Simulation summary

[r2SCAN ΔSCF] reduced-density amorphous InGaZnO4 (ρ = 5.53 g cm⁻³), Ga atom (neighbours O at 1.86, 1.89 and 1.92 Å; H at 1.54 Å; nearest metal Ga at 2.75 Å; 1.54 Å from the defect) at an O vacancy holding one H (charge -1; as H on metal; the missing O was bonded to 3 In and 1 Ga; nearest metals Ga at 1.9 Å, In at 2.6 Å, In at 2.7 Å, In at 3.1 Å and Ga at 3.2 Å) (remark: not checked against measurements; a learned potential made the glass; metals trap two of the electrons, and in HSE06 such forms are almost never as stable as charge +1; includes a lasting rearrangement of the glass; without the cell's charged background, about 0.2 eV higher per unit of positive charge): core-level Ga 2p binding-energy shift (relative to its element's mean in the defect-free film) = 0.33 eV